InGaZnO4 (amorphous, quench rate = 3 K/ps), O atom (bonded to 1 In, 1 Ga and 2 Zn; 2.92 Å from the defect) at an O vacancy (charge +2; the missing O was bonded to 1 In, 1 Ga and 2 Zn; nearest metals Zn at 2.1 Å, Zn at 2.2 Å, Ga at 2.2 Å, In at 2.3 Å and Ga at 2.9 Å) by DFT (r2SCAN) (remark: such values missed their lab check; a learned potential made the glass) → ¹⁷O quadrupolar coupling constant C_Q 2.95 MHz, EFG asymmetry parameter η 0.89